DFT-PBEsol predicts that MoW2TaN4 (Pmm2, #25) has a V/N of 10.2 Å³/atom.
DFT-HSE06 predicts that InAl3SbAs3 (P3m1) (-3% biaxial strain in the (10-10) plane) has a V/N of 24.8 Å³/atom.